First-principles data

CuAgZnSnS4 [I-4]
functional: PBEsol
Γ-point frequency of the computational cell's topmost phonon branch: 329.4 1/cm
ΔH_mix relative to Cu2ZnSnS4 (I-42m) and Ag2ZnSnS4 (I-42m): 2.398 meV per atom

Ba2SrCaTe4 [Cmmm]
functional: HSE06
Γ-point frequency of the computational cell's topmost phonon branch: 154.8 1/cm
ΔH_mix relative to Ba3CaTe4 (Cmmm) and Sr3CaTe4 (Cmmm): 26.4 meV per atom